formula & space group & system & theory & remark & result \\
\hline
AlBa2Pt(11-20) & No. 160 & film 4.4 angstroms in thickness & HSEsol & - & theoretical Eg 0.00 eV \\
Ba3CuIr2Rh3Sn6 & No. 22 & - & DFT (r2SCAN) & - & formation energy per atom -0.54 eV atom⁻¹ \\
Pt2Ni5Ga2 & C2/m & (001) surface, 11.0 Å film & DFT (r2SCAN) & - & work function Φ 5.06 eV \\
PtRhSr6 & No. 163 & neutral interstitial Pt (Pt_i), vs. pure elements, 32 atoms/cell & hybrid DFT (HSE06) & doubtful: it includes the strain energy of another functional's geometry & defect formation energy -1.44 eV \\
Al2MgPdPt2Zr3(0 1 0) & No. 38 & film 12.4 angstroms in thickness & DFT-LDA & doubtful: it includes the strain energy of another functional's geometry & surface formation energy 2.40 J m-2 \\
C4Nb3V3 & No. 38 & - & DFT-LDA & - & V/N 10.3 Å^3/atom \\
Ag4Zn4Al3GaTe12 & P1 & - & hybrid DFT (HSE06) & - & formation energy per atom -0.50 eV atom⁻¹ \\
Sc3BiTe2 & I4/mmm & - & HSEsol & - & electronic DOS in a window of about ±0.2 eV centered on the Fermi energy 0.500 states/eV per atom \\